Compound; Symmetry; Functional; Net magnetic moment [μB per atom]
SrRuTeO6; P-31c; DFT-r2SCAN; 0.22